{"compound": "BaMg5Sb4", "space_group": "P-3m1", "method": "r2SCAN and r2SCAN+rVV10", "highest polar longitudinal optical phonon frequency [1/cm]": 258}
{"compound": "Ba2GaGeN", "space_group": "P2_1/m", "method": "HSE06 + spin-orbit coupling", "intrinsic carrier density at room temperature [cm^-3]": 1.7e+16, "intrinsic carrier density at 600 K [cm^-3]": 1.8e+18, "intrinsic carrier density at 900 K [cm^-3]": 1.1e+19}